Calculated properties

compound  case  theory  remark  segregation energy from the same sort of site in bulk Al3Sc (negative if bound) at the most stable site [eV]
L1₂ Al3Sc Σ3 (112)[1-10] symmetric tilt grain boundary with Cl replacing Al  segregant areal density 0.61 nm^-2  RPBE  not checked against measurements  -1.22